First-principles data

MgZn₂InGaO₆ (Pm) / r2SCAN+D4 / mean atomic volume: 12 Å3/atom